{"formula": "ScNbB₃", "sg": "#63", "xc": "r2SCAN meta-GGA", "shear modulus [GPa]": 211, "Young's modulus [GPa]": 485, "Poisson ratio": 0.15, "density [g/cm³]": 5.38, "hydrostatic bulk modulus [GPa]": 230, "universal anisotropy index": 0.08}
{"formula": "Mg3Ag3In2", "sg": "Pmmn", "xc": "r2SCAN meta-GGA", "absorption of a small sphere in water (400 to 700 nm) [μm²/μm³]": 7.5, "absorption of a small sphere in water (700 to 1350 nm) [μm²/μm³]": 3.0}
{"formula": "ZrCu₃Ge₂", "sg": "#12", "xc": "r2SCAN meta-GGA", "interband ε2 (0.5 eV)": 52, "interband ε2 (0.75 eV)": 44, "interband ε2 (1 eV)": 34, "interband ε2 (1.25 eV)": 25, "interband ε2 (1.5 eV)": 22, "interband ε2 (2 eV)": 21}
{"formula": "chalcopyrite copper gallium diselenide", "sg": "#122", "xc": "r2SCAN meta-GGA", "bulk modulus [GPa]": 70, "expt.": "bulk modulus = 71 GPa (chalcopyrite)"}
{"formula": "Ni₆In₂AlSn₃", "sg": "#25", "xc": "r2SCAN meta-GGA", "interband ε2 (3 eV)": 9.5, "interband ε2 (5 eV)": 8.3}
{"formula": "MnPtSbO6", "sg": "Pc", "xc": "HSE06 hybrid DFT", "theoretical band gap [eV]": 1.83}
{"formula": "K₂EuTa₅O₁₅", "sg": "#55", "xc": "r2SCAN meta-GGA", "electrons per atom (filled shells, Ta 5d)": 2.3, "band centre from the valence band top (filled shells, Ta 5d) [eV]": -4.01, "electrons per atom (filled shells, O 2p)": 4.9, "band centre from the valence band top (filled shells, O 2p) [eV]": -2.53}
{"formula": "double perovskite Ca₂CrMoO₆", "xc": "r2SCAN+U", "field gradient Vzz (Ca) [×10²¹ V/m²]": -2.53, "field gradient's asymmetry (Ca)": 0.35, "quadrupole coupling size (Ca) [MHz]": 2.49, "highest NQR line (Ca) [MHz]": 0.527, "field gradient Vzz (Cr) [×10²¹ V/m²]": 3.30, "field gradient's asymmetry (Cr)": 0.15}
{"formula": "Ba₂FeO₄", "sg": "#14", "xc": "r2SCAN+U", "hole mass (at 14° from a) [m_e]": 15, "hole mass (along b) [m_e]": 17, "hole mass (at 14° from the normal to the ab plane) [m_e]": 48}
{"formula": "Sc2Rh4Pt2B", "sg": "I4/mmm", "xc": "r2SCAN meta-GGA", "shear modulus [GPa]": 94.5, "Young's modulus [GPa]": 248, "Poisson ratio": 0.31, "density [g/cm³]": 11.6, "hydrostatic bulk modulus [GPa]": 218, "universal anisotropy index": 0.06}
{"formula": "Sc₄RhAgGa₂", "sg": "#166", "xc": "r2SCAN meta-GGA", "remark": "metallic, and in good metals electrons carry most of the heat", "bulk over shear modulus": 2.82, "longitudinal sound speed [km/s]": 4.98, "transverse sound speed [km/s]": 2.44, "mean sound speed [km/s]": 2.75, "Debye temperature [K]": 309, "minimum lattice thermal conductivity [W/(m K)]": 0.78}
{"formula": "Mo2CoNi", "sg": "Pmmm", "xc": "r2SCAN meta-GGA", "unscreened plasma energy of free electrons [eV]": 5.29, "least unscreened plasma energy over polarisations [eV]": 4.52, "lowest plasmon [eV]": 16.73, "plasmonic quality −ε1/ε2 at 633 nm": 0.09, "sunlight absorbed by an opaque piece [%]": 33, "daylight through a 10 nm film [%]": 13}